First-principles data

r2SCAN predicts that an O atom (bonded to 1 In and 2 Ga; 3.40 Å from the defect) at an O vacancy holding one H (charge -1; as H on metal; the missing O was bonded to 2 In and 1 Ga; nearest metals In at 1.9 Å, In at 1.9 Å, Ga at 1.9 Å, In at 3.3 Å and Ga at 3.5 Å) in amorphous In-Ga oxide (In:Ga = 1:2) (remark: not checked against measurements; a learned potential made the glass; metals trap two of the electrons, and in HSE06 such forms are almost never as stable as charge +1; without the cell's charged background, about 0.2 eV higher per unit of positive charge; with the core hole its sign may differ) has an initial-state O 1s binding-energy shift (relative to its element's mean in the defect-free film) of -0.53 eV and an initial-state O 1s binding-energy shift (relative to the same atom without the defect) of -0.46 eV. r2SCAN gives an O atom (bonded to 1 In and 3 Zn; to 2 In and 3 Zn without the defect; 3.95 Å from the defect) at interstitial H (charge +1; as a hydroxyl; nearest metals Zn at 2.4 Å, Zn at 2.5 Å, Zn at 2.5 Å, Zn at 2.6 Å and Zn at 2.6 Å) in amorphous In-Zn oxide (In:Zn = 1:5) (remark: not checked against measurements; a learned potential made the glass; includes a lasting rearrangement of the glass; without the cell's charged background, about 0.2 eV higher per unit of positive charge; with the core hole its sign may differ) an initial-state O 1s binding-energy shift (relative to its element's mean in the defect-free film) of -0.28 eV and an initial-state O 1s binding-energy shift (relative to the same atom without the defect) of -0.14 eV. r2SCAN gives an O atom (bonded to 3 In; 3.78 Å from the defect) at interstitial H (charge -1; as a hydroxyl; nearest metals In at 2.6 Å, In at 2.8 Å, In at 2.8 Å, In at 2.8 Å and In at 2.8 Å) in amorphous In-Zn oxide (In:Zn = 5:1) (remark: not checked against measurements; a learned potential made the glass; it may ionize in a larger cell; metals trap two of the electrons, and in HSE06 such forms are almost never as stable as charge +1; includes a lasting rearrangement of the glass; without the cell's charged background, about 0.2 eV higher per unit of positive charge; with the core hole its sign may differ) an initial-state O 1s binding-energy shift (relative to its element's mean in the defect-free film) of -0.23 eV and an initial-state O 1s binding-energy shift (relative to the same atom without the defect) of -0.01 eV. r2SCAN predicts that an O atom (bonded to 1 In and 2 Ga; 3.19 Å from the defect) at an O vacancy (charge +2; the missing O was bonded to 1 In and 2 Ga; nearest metals In at 2.2 Å, Ga at 2.4 Å, Ga at 2.8 Å, Ga at 2.9 Å and Zn at 3.0 Å) in amorphous indium gallium zinc oxide with an atomic ratio of In:Ga:Zn = 1:3:2 (remark: not checked against measurements; a learned potential made the glass; without the cell's charged background, about 0.2 eV higher per unit of positive charge; with the core hole its sign may differ) has an initial-state O 1s binding-energy shift (relative to its element's mean in the defect-free film) of -0.24 eV and an initial-state O 1s binding-energy shift (relative to the same atom without the defect) of 0.05 eV. r2SCAN gives an O atom (bonded to 2 In and 1 Ga; 2.71 Å from the defect) at interstitial H (charge +1; as a hydroxyl; nearest metals Ga at 2.3 Å, Ga at 2.6 Å, In at 2.7 Å, Zn at 3.2 Å and In at 3.2 Å) in amorphous In-Ga-Zn oxide (In:Ga:Zn = 4:1:1) (remark: not checked against measurements; a learned potential made the glass; without the cell's charged background, about 0.2 eV higher per unit of positive charge; with the core hole its sign may differ) an initial-state O 1s binding-energy shift (relative to its element's mean in the defect-free film) of 0.04 eV and an initial-state O 1s binding-energy shift (relative to the same atom without the defect) of -0.04 eV. r2SCAN gives an O atom (bonded to 1 In and 2 Ga; to 1 In and 1 Ga without the defect; 2.56 Å from the defect) at an O vacancy (charge 0; the missing O was bonded to 4 Ga; nearest metals Ga at 1.5 Å, Ga at 2.0 Å, Ga at 2.3 Å, Ga at 2.4 Å and Ga at 3.3 Å) in amorphous InGaO_x (In/Ga = 1/5) (remark: not checked against measurements; a learned potential made the glass; with the core hole its sign may differ) an initial-state O 1s binding-energy shift (relative to its element's mean in the defect-free film) of -0.22 eV and an initial-state O 1s binding-energy shift (relative to the same atom without the defect) of 0.23 eV. r2SCAN gives an O atom (bonded to 2 In and 2 Ga; 3.42 Å from the defect) at interstitial H (charge +1; as a hydroxyl; nearest metals In at 2.4 Å, Ga at 2.4 Å, Ga at 2.5 Å, In at 2.6 Å and In at 3.8 Å) in amorphous In-Ga oxide (In:Ga = 1:1) (remark: not checked against measurements; a learned potential made the glass; without the cell's charged background, about 0.2 eV higher per unit of positive charge; with the core hole its sign may differ) an initial-state O 1s binding-energy shift (relative to its element's mean in the defect-free film) of 0.21 eV and an initial-state O 1s binding-energy shift (relative to the same atom without the defect) of 0.03 eV. r2SCAN gives an O atom (of a hydroxyl; neighbours Zn at 2.00 Å (which has 4 O), Zn at 2.06 Å (4 O), Ga at 2.12 Å (3 O); H at 0.996 Å; 1.0 Å from the defect) at interstitial H (charge -1; as a hydroxyl; nearest metals Zn at 2.5 Å, Ga at 2.5 Å, Zn at 2.6 Å, Ga at 2.7 Å and Zn at 2.8 Å) in amorphous Ga-Zn oxide (Ga:Zn = 1:2) (remark: not checked against measurements; a learned potential made the glass; it may ionize in a larger cell; metals trap two of the electrons, and in HSE06 such forms are almost never as stable as charge +1; without the cell's charged background, about 0.2 eV higher per unit of positive charge; with the core hole its sign may differ) an initial-state O 1s binding-energy shift (relative to its element's mean in the defect-free film) of 0.63 eV and an initial-state O 1s binding-energy shift (relative to the same atom without the defect) of 1.00 eV. r2SCAN gives an O atom (bonded to 1 In and 2 Ga; 2.16 Å from the defect) at interstitial H (charge -1; as a hydroxyl; nearest metals Ga at 2.6 Å, Ga at 2.6 Å, Ga at 2.8 Å, Ga at 3.4 Å and Zn at 3.4 Å) in amorphous In-Ga-Zn oxide (In:Ga:Zn = 2:3:1) (remark: not checked against measurements; a learned potential made the glass; it may ionize in a larger cell; metals trap two of the electrons, and in HSE06 such forms are almost never as stable as charge +1; without the cell's charged background, about 0.2 eV higher per unit of positive charge; with the core hole its sign may differ) an initial-state O 1s binding-energy shift (relative to its element's mean in the defect-free film) of -0.10 eV and an initial-state O 1s binding-energy shift (relative to the same atom without the defect) of -0.32 eV. r2SCAN predicts that an O atom (bonded to 3 In; 3.97 Å from the defect) at an O vacancy holding one H (charge -1; as H on metal; the missing O was bonded to 3 In and 1 Ga; nearest metals In at 1.9 Å, In at 2.0 Å, Ga at 2.1 Å, In at 2.7 Å and Ga at 3.7 Å) in amorphous InGaO_x (In/Ga = 3/1) (remark: not checked against measurements; a learned potential made the glass; it may ionize in a larger cell; metals trap two of the electrons, and in HSE06 such forms are almost never as stable as charge +1; without the cell's charged background, about 0.2 eV higher per unit of positive charge; with the core hole its sign may differ) has an initial-state O 1s binding-energy shift (relative to its element's mean in the defect-free film) of -0.49 eV and an initial-state O 1s binding-energy shift (relative to the same atom without the defect) of 0.00 eV. r2SCAN gives an O atom (bonded to 4 Zn; 3.17 Å from the defect) at an O vacancy (charge +2; the missing O was bonded to 1 In and 3 Zn; nearest metals Zn at 2.3 Å, In at 2.4 Å, Zn at 2.8 Å, Zn at 2.9 Å and Zn at 3.0 Å) in amorphous In-Zn oxide (In:Zn = 1:2) (remark: not checked against measurements; a learned potential made the glass; without the cell's charged background, about 0.2 eV higher per unit of positive charge; with the core hole its sign may differ) an initial-state O 1s binding-energy shift (relative to its element's mean in the defect-free film) of 0.29 eV and an initial-state O 1s binding-energy shift (relative to the same atom without the defect) of 0.55 eV. r2SCAN gives an O atom (bonded to 2 Ga and 1 Zn; 2.90 Å from the defect) at an O vacancy with one H 3.6 Å away (charge -1; as H on metal; the missing O was bonded to 2 In and 1 Zn; the metals nearest to the vacant site are Zn at 1.4 Å, Ga at 1.5 Å, In at 2.4 Å, Zn at 2.9 Å and Zn at 3.5 Å) in amorphous phase of InGaZnO4 (3 K/ps quench) (remark: not checked against measurements; a learned potential made the glass; metals trap two of the electrons, and in HSE06 such forms are almost never as stable as charge +1; without the cell's charged background, about 0.2 eV higher per unit of positive charge; with the core hole its sign may differ) an initial-state O 1s binding-energy shift (relative to its element's mean in the defect-free film) of -0.26 eV and an initial-state O 1s binding-energy shift (relative to the same atom without the defect) of -0.12 eV. r2SCAN predicts that an O atom (bonded to 2 In and 2 Zn; 3.31 Å from the defect) at an O vacancy holding one H (charge +1; as H on metal; the missing O was bonded to 1 In and 2 Zn; nearest metals Zn at 1.8 Å, In at 2.1 Å, Zn at 2.4 Å, Zn at 3.4 Å and Zn at 3.5 Å) in amorphous InZnO_x (In/Zn = 1/1) (remark: not checked against measurements; a learned potential made the glass; the structure isn't a minimum in HSE06; without the cell's charged background, about 0.2 eV higher per unit of positive charge; with the core hole its sign may differ) has an initial-state O 1s binding-energy shift (relative to its element's mean in the defect-free film) of 0.17 eV and an initial-state O 1s binding-energy shift (relative to the same atom without the defect) of 0.07 eV. r2SCAN gives an O atom (bonded to 2 In, 1 Ga and 1 Zn; 2.72 Å from the defect) at interstitial H (charge -1; as H on metal; nearest metals In at 1.9 Å, In at 2.1 Å, Ga at 2.8 Å, In at 3.0 Å and Ga at 3.0 Å) in amorphous In-Ga-Zn oxide (In:Ga:Zn = 1:4:1) (remark: not checked against measurements; a learned potential made the glass; usually not the lowest form at this charge; without the cell's charged background, about 0.2 eV higher per unit of positive charge; with the core hole its sign may differ) an initial-state O 1s binding-energy shift (relative to its element's mean in the defect-free film) of 0.56 eV and an initial-state O 1s binding-energy shift (relative to the same atom without the defect) of 0.26 eV. r2SCAN gives an O atom (bonded to 1 Ga and 3 Zn; 3.53 Å from the defect) at interstitial H (charge +1; as a hydroxyl; nearest metals Zn at 2.3 Å, In at 2.4 Å, In at 2.6 Å, In at 2.7 Å and In at 3.5 Å) in amorphous indium gallium zinc oxide with an atomic ratio of In:Ga:Zn = 3:2:1 (remark: not checked against measurements; a learned potential made the glass; without the cell's charged background, about 0.2 eV higher per unit of positive charge; with the core hole its sign may differ) an initial-state O 1s binding-energy shift (relative to its element's mean in the defect-free film) of -0.22 eV and an initial-state O 1s binding-energy shift (relative to the same atom without the defect) of 0.10 eV. r2SCAN gives an O atom (bonded to 2 Ga and 2 Zn; to 2 Ga and 1 Zn without the defect; 3.59 Å from the defect) at an O vacancy (charge +2; the missing O was bonded to 2 Ga and 1 Zn; nearest metals Zn at 2.1 Å, Ga at 2.1 Å, Ga at 2.5 Å, Ga at 3.1 Å and Ga at 3.7 Å) in amorphous GaZnO_x (Ga/Zn = 1/1) (remark: not checked against measurements; a learned potential made the glass; includes a lasting rearrangement of the glass; without the cell's charged background, about 0.2 eV higher per unit of positive charge; with the core hole its sign may differ) an initial-state O 1s binding-energy shift (relative to its element's mean in the defect-free film) of 0.15 eV and an initial-state O 1s binding-energy shift (relative to the same atom without the defect) of 0.49 eV. r2SCAN gives an O atom (bonded to 1 In, 1 Ga and 2 Zn; 3.91 Å from the defect) at an O vacancy holding one H (charge +1; as H on metal; the missing O was bonded to 2 In and 2 Zn; nearest metals In at 1.9 Å, Zn at 2.0 Å, Zn at 2.2 Å, In at 3.0 Å and Ga at 3.0 Å) in amorphous indium gallium zinc oxide with an atomic ratio of In:Ga:Zn = 1:1:4 (remark: not checked against measurements; a learned potential made the glass; without the cell's charged background, about 0.2 eV higher per unit of positive charge; with the core hole its sign may differ) an initial-state O 1s binding-energy shift (relative to its element's mean in the defect-free film) of 0.21 eV and an initial-state O 1s binding-energy shift (relative to the same atom without the defect) of 0.12 eV. r2SCAN gives an O atom (bonded to 4 In; 2.58 Å from the defect) at interstitial H (charge +1; as a hydroxyl; nearest metals In at 2.7 Å, In at 2.7 Å, In at 2.7 Å, In at 3.2 Å and In at 3.2 Å) in amorphous indium gallium zinc oxide with an atomic ratio of In:Ga:Zn = 10:1:1 (remark: not checked against measurements; a learned potential made the glass; the structure isn't a minimum in HSE06; without the cell's charged background, about 0.2 eV higher per unit of positive charge; with the core hole its sign may differ) an initial-state O 1s binding-energy shift (relative to its element's mean in the defect-free film) of -0.09 eV and an initial-state O 1s binding-energy shift (relative to the same atom without the defect) of 0.12 eV. r2SCAN gives an O atom (bonded to 1 In, 1 Ga and 1 Zn; 3.53 Å from the defect) at an O vacancy (charge +2; the missing O was bonded to 3 In and 1 Zn; nearest metals In at 2.1 Å, In at 2.4 Å, In at 2.7 Å, Zn at 2.8 Å and Zn at 3.4 Å) in amorphous indium gallium zinc oxide with an atomic ratio of In:Ga:Zn = 2:1:3 (remark: not checked against measurements; a learned potential made the glass; includes a lasting rearrangement of the glass; without the cell's charged background, about 0.2 eV higher per unit of positive charge; with the core hole its sign may differ) an initial-state O 1s binding-energy shift (relative to its element's mean in the defect-free film) of -0.19 eV and an initial-state O 1s binding-energy shift (relative to the same atom without the defect) of -0.06 eV. r2SCAN gives an O atom (bonded to 4 Zn; 3.92 Å from the defect) at interstitial H (charge +1; as a hydroxyl; nearest metals Ga at 2.2 Å, Zn at 2.3 Å, Zn at 2.3 Å, Zn at 2.7 Å and Zn at 2.8 Å) in amorphous indium gallium zinc oxide with an atomic ratio of In:Ga:Zn = 1:3:6 (remark: not checked against measurements; a learned potential made the glass; includes a lasting rearrangement of the glass; without the cell's charged background, about 0.2 eV higher per unit of positive charge; with the core hole its sign may differ) an initial-state O 1s binding-energy shift (relative to its element's mean in the defect-free film) of 0.15 eV and an initial-state O 1s binding-energy shift (relative to the same atom without the defect) of 0.15 eV. r2SCAN gives an O atom (bonded to 1 In and 2 Ga; 3.30 Å from the defect) at an O vacancy holding one H (charge -1; as H on metal; the missing O was bonded to 1 In, 1 Ga and 1 Zn; nearest metals Ga at 1.8 Å, Zn at 2.1 Å, In at 2.6 Å, Zn at 3.0 Å and Ga at 3.2 Å) in amorphous indium gallium zinc oxide with an atomic ratio of In:Ga:Zn = 1:2:1 (remark: not checked against measurements; a learned potential made the glass; it may ionize in a larger cell; metals trap two of the electrons, and in HSE06 such forms are almost never as stable as charge +1; without the cell's charged background, about 0.2 eV higher per unit of positive charge; with the core hole its sign may differ) an initial-state O 1s binding-energy shift (relative to its element's mean in the defect-free film) of 0.20 eV and an initial-state O 1s binding-energy shift (relative to the same atom without the defect) of -0.26 eV. r2SCAN predicts that an O atom (bonded to 1 In and 3 Zn; 2.36 Å from the defect) at interstitial H (charge -1; as H on metal; nearest metals Zn at 1.6 Å, Zn at 1.9 Å, In at 2.2 Å, Zn at 3.0 Å and Zn at 3.1 Å) in amorphous InZnO_x (In/Zn = 1/3) (remark: not checked against measurements; a learned potential made the glass; usually not the lowest form at this charge; without the cell's charged background, about 0.2 eV higher per unit of positive charge; with the core hole its sign may differ) has an initial-state O 1s binding-energy shift (relative to its element's mean in the defect-free film) of -0.27 eV and an initial-state O 1s binding-energy shift (relative to the same atom without the defect) of -0.19 eV. r2SCAN predicts that an O atom (neighbours In at 2.07 Å (which has 5 O), In at 2.21 Å (5 O), In at 2.26 Å (6 O), In at 2.28 Å (6 O); 2.63 Å from the defect) at interstitial H (charge -1; as H on metal; nearest metals In at 1.8 Å, In at 1.9 Å, Zn at 2.9 Å, In at 3.0 Å and In at 3.2 Å) in amorphous InZnO_x (In/Zn = 2/1) (remark: not checked against measurements; a learned potential made the glass; usually not the lowest form at this charge; without the cell's charged background, about 0.2 eV higher per unit of positive charge; with the core hole its sign may differ) has an initial-state O 1s binding-energy shift (relative to its element's mean in the defect-free film) of -0.19 eV and an initial-state O 1s binding-energy shift (relative to the same atom without the defect) of -0.60 eV. r2SCAN gives an O atom (bonded to 2 In and 1 Ga; 2.76 Å from the defect) at an O vacancy (charge +2; the missing O was bonded to 2 Ga and 1 Zn; nearest metals Ga at 1.8 Å, Zn at 1.9 Å, Ga at 2.7 Å, Ga at 2.7 Å and Ga at 3.4 Å) in amorphous In-Ga-Zn oxide (In:Ga:Zn = 2:1:1) (remark: not checked against measurements; a learned potential made the glass; without the cell's charged background, about 0.2 eV higher per unit of positive charge; with the core hole its sign may differ) an initial-state O 1s binding-energy shift (relative to its element's mean in the defect-free film) of -0.06 eV and an initial-state O 1s binding-energy shift (relative to the same atom without the defect) of 0.14 eV.